DFT results

compound; space group; system; theory; remark; result
4H-SiC; P63mc; vacancy of Si next to interstitial H, 4H polytype, charge -1, spin 1, on the hexagonal site of Si, about C3v symmetry, nucleus: Si with 4 C at 1.83 to 1.91 Å, 1.83 Å from the atom with the most spin, mean of 6 alike; HSE; the isotropic part lacks core polarization; "isotropic ²⁹Si hyperfine parameter A_iso 11.6 MHz; anisotropic ²⁹Si hyperfine constant b (A∥ = a + 2b) -0.46 MHz"
H-passivated GaN(0001), except at the reaction site; -; reaction CH3* + H* → CH4(g) (recombinative desorption) at two neighbouring top atoms (Ga-CH3 and Ga-H), H on three top atoms in four, 1.05 nm² cell; r2SCAN+rVV10; -; "zero-point energy correction to the activation energy -0.08 eV; change in the reaction energy on including ZPE, with the products fully separated 0.01 eV"
the gas-phase abstraction Nb(CH3)3Cl2 + SiH3 → Nb(CH3)3Cl + SiH3Cl; -; -; PBE0-D3(BJ)//ωB97X-D3(BJ); the same calculation in ωB97M-V missed its lab check on transition metals' reaction enthalpies; enthalpy of reaction at 298 K -75.0 kJ/mol
β-silicon nitride; P63/m; calcium-for-silicon substitution, charge -2, no free-carrier scattering, averaged over directions; HSE06 (partly with r2SCAN force constants) + T-matrix and Boltzmann transport; "the same calculation in r2SCAN missed its lab check on dopants that give free carriers; the defect's scattering is probably a little low; this method makes the pure crystal's conductivity far too high; a defect's relative effect may be much too large"; "defect concentration for a 10% reduction in lattice thermal conductivity at 300 K 1.9e+18 cm^-3; defect concentration for a 50% reduction in lattice thermal conductivity at 300 K 2.6e+19 cm^-3"
CHCHCH* fragmentation step giving C2H2* + CH* on an Ni(111) slab; -; -; rev-vdW-DF2; "the saddle has no imaginary mode on a rigid slab; the barrier may be too low, as DFT didn't follow the whole path"; "breaking C–C bond length in the transition state 1.98 Å; q_Bader(ads) at the TS -0.85 e; ΔZPE‡ (forward) -0.06 eV"
elementary step MoOCl4* → MoOCl3* + Cl* on Si-terminated MoSi2(10-11) (hexagonal phase); -; -; harmonic transition-state theory on optB88-vdW//rev-vdW-DF2; "the same calculation in rev-vdW-DF2 missed its lab check on barriers; it probably has a faster way to split"; "decadic logarithm of the forward rate coefficient in s⁻¹ at 200 °C 11.5; decadic logarithm of the forward rate coefficient in s⁻¹ at 300 °C 11.7; decadic logarithm of the forward rate coefficient in s⁻¹ at 400 °C 11.9; log10 of the site-normalized backward rate constant in s⁻¹ at unit coverages, 300 °C 3.7; log10 of the reaction probability per incident gas molecule at 300 °C 0.0"
substitutional chlorine impurity (Cl_O) in an amorphous oxide of In and Ga in the atomic ratio 1:5; -; at an O site originally bonded to Ga at 1.87 Å, Ga at 1.89 Å, In at 2.13 Å; HSE; "a learned potential made the glass; not checked against measurements; one site in one model; includes a lasting rearrangement of the glass"; trap depth Ec − Et (+/-) -0.34 eV
a shorted capacitor of polar (Pca21) Hf0.5Zr0.5O2 (001) between O-ended RuO2(100) electrodes; -; 8 cation planes thick, ordered alloy, rutile RuO2 strained to fit the film, abrupt single-domain model, polarization counted from cubic fluorite, polarized from bottom to top, with one O moved from the film's outermost layer into the electrode at the top interface, one per 79 Å², neutral cell, planes counted from the interface that the polarization points away from; r2SCAN+rVV10; "not checked against measurements; the moved atom left the layer that it was put in; the defect is spread over several sites; the film became distorted at an interface"; "plane-resolved DOS at E = EF in cation plane no. 1 0.051 per eV per cation; plane-resolved DOS at E = EF in cation plane no. 2 0.0029 per eV per cation; plane-resolved DOS at E = EF in cation plane no. 3 0.00041 per eV per cation; plane-resolved DOS at E = EF in cation plane no. 4 3e-05 per eV per cation; plane-resolved DOS at E = EF in cation plane no. 5 8.5e-06 per eV per cation; plane-resolved DOS at E = EF in cation plane no. 6 7.8e-05 per eV per cation"
amorphous In-Zn-O with In:Zn = 1:2; -; O atom (bonded to 2 In and 2 Zn at 1.95 to 2.23 Å), defect-free, quenched sample 2; HSE06 on r2SCAN geometries; "such values missed their lab check; a learned potential made the glass"; nuclear quadrupole coupling constant C_Q of ¹⁷O 2.73 MHz
H-transfer step from adsorbed NHNH to the Ru(10-11) surface, NHNH* → NHN* + H*; -; -; RPBE//rev-vdW-DF2; -; "activation barrier relative to the adsorbed reactant 1.01 eV; ETS − E(gas-phase reactant) -1.39 eV"
amorphous InGaZnO4 cooled from the melt at 270 K/ps; -; "In atom (bonded to 5 O; 2.72 Å from the defect) at interstitial H (charge +1; as a hydroxyl; nearest metals Ga at 2.5 Å, In at 2.7 Å, Zn at 3.0 Å, In at 3.2 Å and Ga at 3.6 Å)"; HSE06 on r2SCAN geometries; "such values missed their lab check, which had only other elements; a learned potential made the glass"; C_Q (e²qQ/h) of ¹¹⁵In -233 MHz
the reaction WCl6* + SiH3* → WCl5* + SiH3Cl* on Si-terminated tetragonal WSi2(112); -; -; harmonic transition-state theory on optB88-vdW//rev-vdW-DF2; "the same calculation in rev-vdW-DF2 missed its lab check on barriers; no saddle, as the path falls straight to the products"; "log10 of the forward rate constant in site⁻¹ s⁻¹ at 200 °C and unit coverages 8.0; log10 of the forward rate constant in site⁻¹ s⁻¹ at 300 °C and unit coverages 8.5; log10 of the forward rate constant in site⁻¹ s⁻¹ at 400 °C and unit coverages 8.8; log10 of the site-normalized backward rate constant in s⁻¹ at unit coverages, 300 °C 7.1"
bare MgO(100) surface; -; "surface O atom (bonded to 5 Mg, and to C of the adsorbate; 0.1 Å above the adsorbate-free surface's top heavy atom) beside intact adsorbed CF2, coverage 0.71 per nm²"; r2SCAN ΔSCF on r2SCAN+rVV10 geometries; "its lab check passed, but had no case like this; at best metastable, as a reacted form is lower"; "O 1s binding energy (referenced to the vacuum level of the adsorbate-free surface, calibrated to one measured line) 536.33 eV; ΔEB(O 1s) relative to the substrate line 2.46 eV; initial-state contribution to the O 1s core-level shift relative to the substrate peak 2.10 eV; O 1s XPS shift due to final-state effects, measured from the substrate's own peak 0.36 eV"
amorphous Al2O3 with 7.2 OH/nm²; -; "MoCl5 adsorbed on a full inhibitor layer of isopropanol (bound by iPrOH + OH* → C3H7O* + H2O; 3.6 per nm²), less one molecule per cell,, 1.11 nm² cell, gas at 10 Pa"; transition-state theory on rev-vdW-DF2//r2SCAN+rVV10; "not checked against measurements; one patch of a glass that a learned potential made; the slab has a lower form; with estimated vibrations"; log10 of the equilibrium fractional coverage by the intact molecule at 400 °C, ignoring reactions -10.1
L12 Al3Sc(111) / C54 TiSi2(001) junction; -; listed from the bottom up, matched at 3:4 surface cells, strained by up to 2.7%, close-packed rows parallel, with a the shortest axis and c the longest; RPBE; "the same calculation in r2SCAN missed its lab check; an idealized interface"; work of adhesion of TiSi2 on Al3Sc 2.12 J/m^2
alpha-quartz silicon dioxide; P3221; aluminum-for-silicon substitution next to an aluminum-for-silicon substitution, charge -1, spin 1/2, about C1 symmetry, nucleus: O with 1 Si at 1.58 Å and 1 Al at 1.70 Å, 2.73 Å from the atom with the most spin; DD-PBE0 on HSE06 geometries; -; "a_iso(¹⁷O) -3.94 MHz; b(¹⁷O) in A∥ = a + 2b -5.68 MHz; CQ(¹⁷O) -3.81 MHz; net unpaired spin inside the atomic Voronoi polyhedron 0.028 electrons"